Computed values

HISS gives self-trapped holes (a peroxide at charge +2) in amorphous Ga-Zn oxide (Ga:Zn = 1:5) (remark: a learned potential made the glass; not checked against measurements, and a related check on crystals missed) a site-to-site standard deviation of the +2/0 thermodynamic transition level (sites at the valence band edge) of 0.24 eV and a standard deviation σ of the height of the (+2/0) defect transition level above the valence band edge, over sites at the VB top of 0.26 eV.